Calculated properties

Calculations on the substitutional-interstitial W-N pair (W on the Ru site) in Ru (space group P6$_{3}$/mmc) (supercell of 96 sites, pair distance 4.56 Å, 1 shared host neighbour, N with 6 neighbouring Ru) with r2SCAN meta-GGA yield a change in relaxation volume upon pair formation of 0.0 Å3, a greatest distance moved by a host atom of 0.14 Å, a QTAIM atomic charge q(W) of 0.88 e, a shortest W-Ru interatomic distance of 2.59 Å, a distance of the tungsten atom from its nominal lattice position of 0.03 Å and a QTAIM atomic charge q(N) of -1.09 e.